First-principles data

(11-26) rhombohedral Ge2 Te3 surface (R-3m) by DFT-PBEsol => surface energy γ 0.34 J m⁻²
MgAuInS3 (R3m) by HSEsol => low-frequency dielectric constant 9.1
(201) L10 FeNi surface by DFT-r2SCAN => surface energy γ 2.55 J m⁻²
Mo2Tc (P-3m1) by linear response in PBEsol => electron-phonon coupling parameter λ_el-ph 1.63
rhombohedral intermetallic Ni3CuAl5 (R3m) by DFT-r2SCAN => bulk modulus K 147 GPa
(112) tetragonal intermetallic CaMg8Ag4 surface (I4/mmm) by DFT-r2SCAN => surface energy γ 0.92 J m⁻²
trigonal Br2 Ni1 Te1 V1 (P-3m1), wavelength: 555, thickness: 200 by r2SCAN, for the best-conducting or the mean polarisation (remark: above a zero of ε1 at 0.65 eV that is too damped to count) => energy of the lowest-lying plasmon mode for the most conducting or the mean polarization 17.40 eV
Na3Mn6Ga2As6Te2 (P-3m1), (01-11) surface by DFT-r2SCAN => surface energy γ 0.40 J m⁻²
CdZnSb2 (Pca21), temperature: 600, bands: hse06, carriers: electrons, doping: 19 by phonons at Γ and the response to a field (r2SCAN+rVV10) => static dielectric constant ε_s (AMSET input) 30.5, effective polar-optical-phonon (POP) energy 9 meV
tetragonal NaMnInF6 (sodium manganese indium fluoride) (P42nm) by r2SCAN+U (remark: without scattering by spins) => BTE-calculated LTC along the a axis at room temperature using r2SCAN+U 3.25 W m⁻¹ K⁻¹, b-axis κ_L at room temperature from the phonon BTE with r2SCAN+U 3.25 W m⁻¹ K⁻¹, lattice thermal conductivity along the c axis at room temperature (BTE, r2SCAN+U) 3.40 W m⁻¹ K⁻¹, lattice thermal conductivity along the most conductive direction at room temperature (BTE, r2SCAN+U) 3.40 W m⁻¹ K⁻¹, r2SCAN+U BTE mean phonon thermal conductivity at room temperature neglecting phonon-isotope scattering 3.30 W m⁻¹ K⁻¹
cubic I1 Mo1 S1 (F-43m), temperature: 300 by Boltzmann equation in PET-MAD, on a structure that the potential relaxed and DFT didn't => MLIP-BTE fraction of phonon thermal conductivity arising from intermode tunneling at room temperature 2.67 %, proportion of heat-carrying phonon scattering due to 4-phonon interactions at room temperature (Peierls-Boltzmann equation, machine-learning force field) 4.6 %, phonon mean-free-path at a normalised accumulated thermal conductivity of 0.5 at room temperature (Peierls–Boltzmann equation, ML interatomic potential) 44.0 nm, κ_lat (a axis, 300 K, MLIP-BTE) 3.49 W m⁻¹ K⁻¹, b-axis lattice thermal conductivity at room temperature (machine-learned interatomic potential, phonon BTE) 3.49 W m⁻¹ K⁻¹, c-axis phonon thermal conductivity κ_ph at room temperature (Boltzmann transport equation, MLFF) 3.49 W m⁻¹ K⁻¹
trigonal O2 S1 Y2 (P-3m1), temperature: 300, grain: 20 by Boltzmann equation in PET-MAD, on a structure that the potential relaxed and DFT didn't => mean phonon thermal conductivity κ_ph at room temperature and 20 nm grain size from the Boltzmann transport equation with a machine-learned interatomic potential 5.10 W m⁻¹ K⁻¹